First-principles data

formula & symmetry & functional & remark & mixing enthalpy with respect to P-43m Ag$_{3}$SO$_{4}$F and P-43m Li$_{3}$SO$_{4}$F [meV per atom] \\
\hline
Ag$_{2}$FLiO$_{4}$S & P-42m & TPSS & doubtful: the cell and its end members may not have kept one structure & 16.14 \\
AgFLi$_{2}$O$_{4}$S & P-42m & r²SCAN & doubtful: the cell and its end members may not have kept one structure & 50.71 \\